{"compound": "ScAgZnAl", "space_group": "F-43m", "system": "on the lattice of ScCuZnAl", "method": "MACE-MPA-0 (machine-learned potential)", "B0 [GPa]": 145}
{"compound": "Y₂CuO₄", "space_group": "I4/mmm, tetragonal", "method": "r²SCAN", "B0 [GPa]": 161}
{"compound": "Ba₂Ir₂Al₇Tl", "space_group": "P2/m, monoclinic", "method": "MACE-MPA-0 (machine-learned potential)", "B0 [GPa]": 61}
{"compound": "TiCr₂Ag₉", "space_group": "P4/mmm, tetragonal", "system": "using the TiCr₂Pt₉ cell parameters", "method": "r²SCAN", "B0 [GPa]": 208}